C28H28Cu2I2N6S2 (space group P-1)
functional: r2SCAN+rVV10
conduction-band density-of-states effective mass: 14 m0
Nc at 300 K: 1.3e+21 cm⁻³
energy separation to the next conduction band: 0.00 eV
hole effective mass: 38 m0
density-of-states mass md* for holes: 14 m0
effective valence band density of states (300 K): 1.3e+21 cm⁻³

Ba4SbAsI2 (space group P2/m)
functional: r2SCAN+rVV10
conduction-band density-of-states effective mass: 0.88 m0
Nc at 300 K: 2.1e+19 cm⁻³
energy separation to the next conduction band: 0.00 eV
hole effective mass: 1.5 m0
density-of-states mass md* for holes: 2.6 m0
effective valence band density of states (300 K): 1e+20 cm⁻³

Na2NpF6 (space group C2)
functional: r2SCAN meta-GGA
conduction-band density-of-states effective mass: 38 m0
Nc at 300 K: 5.8e+21 cm⁻³
energy separation to the next conduction band of the same spin: 0.00 eV
density-of-states mass md* for holes: 48 m0
effective valence band density of states (300 K): 8.2e+21 cm⁻³
separation of the two highest valence bands in the VBM spin channel: 0.00 eV

BiTl2SbTe4 (space group P2/m)
functional: r2SCAN+rVV10
conduction-band density-of-states effective mass: 0.13 m0
Nc at 300 K: 1.2e+18 cm⁻³
energy separation to the next conduction band: 0.17 eV
hole effective mass: 0.13 m0
density-of-states mass md* for holes: 0.12 m0
effective valence band density of states (300 K): 1e+18 cm⁻³

SnMnLiS4 (space group Imma)
functional: r2SCAN meta-GGA
conduction-band density-of-states effective mass: 0.99 m0
Nc at 300 K: 2.5e+19 cm⁻³
energy separation to the next conduction band of the same spin: 1.02 eV
hole effective mass: 1.3 m0
density-of-states mass md* for holes: 3.1 m0
effective valence band density of states (300 K): 1.4e+20 cm⁻³

VNa3O3Se (space group R3c)
functional: r2SCAN meta-GGA
conduction-band density-of-states effective mass: 11 m0
Nc at 300 K: 9.4e+20 cm⁻³
energy separation to the next conduction band: 0.00 eV
hole effective mass: 5.3 m0
density-of-states mass md* for holes: 17 m0
effective valence band density of states (300 K): 1.7e+21 cm⁻³

BiRbClF3 (space group C2/m)
functional: r2SCAN meta-GGA
conduction-band density-of-states effective mass: 1.1 m0
Nc at 300 K: 2.8e+19 cm⁻³
energy separation to the next conduction band: 0.89 eV
hole effective mass: 9.5 m0
density-of-states mass md* for holes: 13 m0
effective valence band density of states (300 K): 1.2e+21 cm⁻³

hexagonal Ga2S3
functional: r2SCAN meta-GGA
conduction-band density-of-states effective mass: 0.30 m0
Nc at 300 K: 4.1e+18 cm⁻³
energy separation to the next conduction band: 0.43 eV
hole effective mass: 1.6 m0
density-of-states mass md* for holes: 2.8 m0
effective valence band density of states (300 K): 1.2e+20 cm⁻³

C24H24MnN6O10 (space group P-1)
functional: r2SCAN+rVV10
conduction-band density-of-states effective mass: 2.2 m0
Nc at 300 K: 8e+19 cm⁻³
energy separation to the next conduction band of the same spin: 0.10 eV
energy offset to the CBM of the other spin channel: 0.10 eV
density-of-states mass md* for holes: 14 m0
effective valence band density of states (300 K): 1.3e+21 cm⁻³

MgTl2GeSe4 (space group I-42m)
functional: r2SCAN+rVV10
conduction-band density-of-states effective mass: 0.39 m0
Nc at 300 K: 6e+18 cm⁻³
energy separation to the next conduction band: 1.22 eV
hole effective mass: 0.57 m0
density-of-states mass md* for holes: 1.0 m0
effective valence band density of states (300 K): 2.7e+19 cm⁻³

Ba3ZnSi2 (space group P21/c)
functional: r2SCAN meta-GGA
conduction-band density-of-states effective mass: 4.6 m0
Nc at 300 K: 2.5e+20 cm⁻³
energy separation to the next conduction band: 0.00 eV
hole effective mass: 1.6 m0
density-of-states mass md* for holes: 1.9 m0
effective valence band density of states (300 K): 6.3e+19 cm⁻³

LiKSO4 (space group P31c)
functional: r2SCAN meta-GGA
conduction-band density-of-states effective mass: 0.61 m0
Nc at 300 K: 1.2e+19 cm⁻³
energy separation to the next conduction band: 1.40 eV
hole effective mass: 4.8 m0
density-of-states mass md* for holes: 8.3 m0
effective valence band density of states (300 K): 6e+20 cm⁻³